First-principles data

Calculations on the reaction [C5HF6O2]* + Hf(NMe2)4 → NMe2* + [C5HF6O2]Hf(NMe2)3 (Hf(NMe2)4 = tetrakis(dimethylamido)hafnium) at a full inhibitor layer of hexafluoroacetylacetone (enol) (bound by Hhfac + NH2* → C5HO2F6* + NH3; 1.7 per nm²) on amorphous Si3N4 with 4.3 NH2 and 4.3 NH per nm² (1.16 nm² cell, gas at 10 Pa) with transition-state theory on optB88-vdW//r2SCAN+rVV10 (remark: not checked against measurements; its edge-sharing tetrahedra may be unusually reactive; one patch of a glass that a learned potential made; the slab has a lower form; with estimated vibrations) yield a log10(net TOF / s⁻¹) at 150 °C, without competing reactions of -20.7, a log10(net TOF / s⁻¹) at 250 °C, without competing reactions of -18.1 and a log10(net TOF / s⁻¹) at 350 °C, without competing reactions of -16.2.
Calculations on the reaction O-[C3H9Si]* + Hf(NMe2)4 → O-Hf(NMe2)3* + [C3H9Si]NMe2 (Hf(NMe2)4 = tetrakis(dimethylamido)hafnium) at a full inhibitor layer of (dimethylamino)trimethylsilane (bound by SiMe3(NMe2) + H* → SiC3H9* + C2H7N; 2.5 per nm²), less one molecule per cell, on amorphous HfO2 with 6.7 OH/nm² (1.19 nm² cell, gas at 10 Pa) with transition-state theory on r2SCAN+rVV10 (remark: not checked against measurements; from a constrained structure, not a true saddle; one patch of a glass that a learned potential made; other bonds change too; with estimated vibrations) yield a log10(net TOF / s⁻¹) at 150 °C, without competing reactions of -15.1, a log10(net TOF / s⁻¹) at 250 °C, without competing reactions of -13.7 and a log10(net TOF / s⁻¹) at 350 °C, without competing reactions of -12.7.
Calculations on the reaction MoOCl4 → MoCl4* + O* at a full inhibitor layer of 3-hexyne (bound by hexyne → C6H9* + ½ H2; 3.3 per nm²) on clean Mo(110) surface (1.54 nm² cell, gas at 10 Pa) with transition-state theory on r2SCAN+rVV10 (remark: not checked against measurements; from a constrained structure, not a true saddle; the adsorbed precursor is ionized, so this holds only at about one per cell; the product can fall back, so it assumes a further step that takes 1 s; with estimated vibrations) yield a log10(net TOF / s⁻¹) at 250 °C, without competing reactions of 4.2, a log10(net TOF / s⁻¹) at 400 °C, without competing reactions of 3.9 and a log10(net TOF / s⁻¹) at 550 °C, without competing reactions of 2.0.
With transition-state theory on ωB97M-V//r2SCAN+rVV10, we obtain for the reaction O-[C3H9Si]* + MoO2Cl2 → O-MoO2Cl* + [C3H9Si]Cl at a full inhibitor layer of hexamethyldisilazane (bound by SiMe3(NHSiMe3) + H* → SiC3H9* + SiC3H11N; 2.7 per nm²), less one molecule per cell, on amorphous Al2O3 with 7.2 OH per nm² (1.11 nm² cell, gas at 10 Pa) (remark: not checked against measurements; one patch of a glass that a learned potential made; the slab has a lower form; with estimated vibrations) a log10(net TOF / s⁻¹) at 250 °C, without competing reactions of -4.3, a log10(net TOF / s⁻¹) at 400 °C, without competing reactions of -3.7 and a log10(net TOF / s⁻¹) at 550 °C, without competing reactions of -3.3.
Calculations on the reaction Et2S → C4H9S* + H* (by C-H scission, on the surface's metal atoms; Et2S = diethyl sulfide) on clean TiN(100) (1.16 nm² cell, gas at 10 Pa) with transition-state theory on rev-vdW-DF2//r2SCAN+rVV10 (remark: this method missed its lab check on sticking probabilities; assumes that the H is carried off; with estimated vibrations) yield a log10(net TOF / s⁻¹) at 150 °C, without competing reactions of -6.2, a log10(net TOF / s⁻¹) at 250 °C, without competing reactions of -4.7, a log10(net TOF / s⁻¹) at 350 °C, without competing reactions of -3.7 and a log10(net TOF / s⁻¹) at 450 °C, without competing reactions of -2.9.
With transition-state theory on HSE06-D3(BJ)//r2SCAN+rVV10, we obtain for the reaction O-H* + RuO4 → O-RuO3(OH)* at a full inhibitor layer of butanoic acid (bound by nPrCOOH + OH* → C4H7O2* + H2O; 3.4 per nm²) on amorphous SiO2 with 4.1 OH/nm² (1.45 nm² cell, gas at 10 Pa) (remark: not checked against measurements; an unconfirmed saddle; its electronic state is in doubt; one patch of a glass that a learned potential made; the product can fall back, so it assumes a further step that takes 1 s; the slab has a lower form; with estimated vibrations) a log10(net TOF / s⁻¹) at 150 °C, without competing reactions of -31.7, a log10(net TOF / s⁻¹) at 250 °C, without competing reactions of -27.9 and a log10(net TOF / s⁻¹) at 350 °C, without competing reactions of -25.4.
Calculations on the reaction MoCl5 → MoCl4* + Cl* at a full inhibitor layer of acetic acid (bound by AcOH → C2H3O2* + ½ H2; 7.6 per nm²), less one molecule per cell, on clean Ru(0001) surface (1.57 nm² cell, gas at 10 Pa) with transition-state theory on rev-vdW-DF2//r2SCAN+rVV10 (remark: not checked against measurements; from a constrained structure, not a true saddle; the adsorbed precursor is ionized, so this holds only at about one per cell; the inhibitors move aside, over an unknown barrier; the product can fall back, so it assumes a further step that takes 1 s; the top may be a constrained point on the way into the layer; with estimated vibrations) yield a log10(net TOF / s⁻¹) at 250 °C, without competing reactions of 1.4, a log10(net TOF / s⁻¹) at 400 °C, without competing reactions of -1.8 and a log10(net TOF / s⁻¹) at 550 °C, without competing reactions of -4.0.
With transition-state theory on r2SCAN+rVV10, we obtain for the reaction Ru(EtCp)2 → C14H17Ru* + H* (by C-H scission; Ru(EtCp)2 = bis(ethylcyclopentadienyl)ruthenium) at a full inhibitor layer of bis(dimethylamino)dimethylsilane (bound by SiMe2(NMe2)2 → SiC4H12N* + C2H6N*; 1.3 per nm²) on clean W(110) surface (1.48 nm² cell, gas at 10 Pa) (remark: not checked against measurements; an unconfirmed saddle; assumes that the H is carried off; the inhibitors move aside, over an unknown barrier; with estimated vibrations) a log10(net TOF / s⁻¹) at 150 °C, without competing reactions of -6.1, a log10(net TOF / s⁻¹) at 250 °C, without competing reactions of -5.3 and a log10(net TOF / s⁻¹) at 350 °C, without competing reactions of -4.7.
With transition-state theory on optB88-vdW//r2SCAN+rVV10, we obtain for the reaction MoO2Cl* + H2 → MoHO2* + HCl on amorphous WO3 with 4.1 OH per nm² (a model of tungsten's native oxide), carrying the product of O-H* + MoO2Cl2 → O-MoO2Cl* + HCl (1.46 nm² cell, gas at 10 Pa) (remark: not checked against measurements; a lower path may exist; one patch of a glass that a learned potential made; the precursor's own reaction is doubtful) a log10(net TOF / s⁻¹) at 150 °C, without competing reactions of -13.5, a log10(net TOF / s⁻¹) at 250 °C, without competing reactions of -10.4, a log10(net TOF / s⁻¹) at 350 °C, without competing reactions of -8.3 and a log10(net TOF / s⁻¹) at 450 °C, without competing reactions of -6.8.
Calculations on the reaction MoCl5 → MoCl4* + Cl* at a full inhibitor layer of aniline (bound by aniline → C6H6N* + ½ H2; 3.4 per nm²), less one molecule per cell, on bare WC(0001), ending in W (0.88 nm² cell, gas at 10 Pa) with transition-state theory on rev-vdW-DF2//r2SCAN+rVV10 (remark: not checked against measurements; from a constrained structure, not a true saddle; the product can fall back, so it assumes a further step that takes 1 s; the true top may be higher; with estimated vibrations) yield a log10(net TOF / s⁻¹) at 250 °C, without competing reactions of -3.3, a log10(net TOF / s⁻¹) at 400 °C, without competing reactions of -2.5 and a log10(net TOF / s⁻¹) at 550 °C, without competing reactions of -2.1.